DFT results

Formula	Symmetry	Method	Result	experiment
MgSiAsP	I212121	r2SCAN	lattice thermal conductivity in its best direction at 300 K by the Boltzmann equation in r2SCAN 19.11 W/(m K)	-
Ga2GeS	I-42d	r2SCAN	lattice thermal conductivity in its best direction at 300 K by the Boltzmann equation in r2SCAN 9.41 W/(m K)	-
chalcopyrite CdSnP2	I-42d	r2SCAN	lattice thermal conductivity in its best direction at 300 K by the Boltzmann equation in r2SCAN 17.71 W/(m K); mean lattice thermal conductivity with one isotope of each element at 300 K by the Boltzmann equation in r2SCAN 17.98 W/(m K); share of the heat-carrying phonons' scattering that is by four-phonon collisions at 300 K by the Boltzmann equation in r2SCAN 16.1 %; free path beyond which half of the heat is carried at 300 K by the Boltzmann equation in r2SCAN 334.2 nm; lattice thermal conductivity along a at 300 K by the Boltzmann equation in r2SCAN 16.98 W/(m K); lattice thermal conductivity along b at 300 K by the Boltzmann equation in r2SCAN 16.98 W/(m K)	thermal conductivity = 14 W/(m K) (chalcopyrite, 300 K)
rubidium sodium tantalum oxide RbNa2TaO4	I-42m	r2SCAN	lattice thermal conductivity in its best direction at 300 K by the Boltzmann equation in r2SCAN 3.15 W/(m K)	-